Simulation summary

Compound & Symmetry & System & Method & Remark & Ti-rich equilibrium activation enthalpy of diffusion via V_Ti, with its most stable site as the zero of energy [eV] & Activation energy for Ti-vacancy-mediated diffusion at equilibrium under B-rich conditions, referenced to the most stable site [eV] \\
\hline
TiB2 & P6/mmm & dissolved Rh, rich limits set by the pure elements or spontaneous vacancies, ignoring other compounds & RPBE on r2SCAN geometries & the same calculation in r2SCAN missed its lab check; may not be converged with the cell's size; this route is in doubt & 9.76 & 6.40 \\